With r2SCAN+U, we obtain for Cr<sub>8</sub>Sc<sub>7</sub>MgCsF<sub>48</sub> (R3m) a formation enthalpy of -3.59 eV/atom.

Calculations on SnAlIr<sub>2</sub>Hf<sub>2</sub>MgLi (R3m) with r2SCANh yield a net magnetic moment μ of 0.00 μ_B/atom.

Calculations on MnKC<sub>4</sub>Sb (Immm) with r2SCAN meta-GGA yield a G of 39 GPa and an E of 96 GPa.

With r2SCAN meta-GGA, we obtain for NiCoAs (Amm2) a G of 52 GPa and an E of 141 GPa.

Calculations on Fe<sub>3</sub>LaSrO<sub>7</sub> (P2<sub>1</sub>) with r2SCAN+U yield a calculated minimum vertical gap between the valence and conduction bands of 3.16 eV.

With r2SCAN+rVV10, we obtain for TaRuBiO<sub>7</sub> (Pnma) a volume per atom of 12.2 Å³/atom.

Calculations on HgBrF<sub>2</sub> (P2<sub>1</sub>/c) with r2SCAN meta-GGA yield a G of 7 GPa and an E of 17 GPa.

Calculations on IrZn4C3 (P-3m1) with r2SCAN meta-GGA yield a volume per atom of 13.5 Å³/atom.